Calculated properties

## reaction Ru(EtCp)(dmpd)* → Ru(CH3C(CH)CHC(CH2)CH3)(EtCp)* + H* on Ru(0001) precovered with 7.5 NH per nm², 1.59 nm² cell, dmpd: 2,4-dimethylpentadienyl
RPBE//rev-vdW-DF2 results
remark: the reactant is unbound in this method, so this means little
reaction barrier measured from the adsorbed reactant: 1.68 eV

## Mo(OH)Cl4* dissociation to MoOCl4* + H* at the (110) surface of molybdenum
RPBE//rev-vdW-DF2 results
remark: further bonds break past the saddle
reaction barrier measured from the adsorbed reactant: 0.85 eV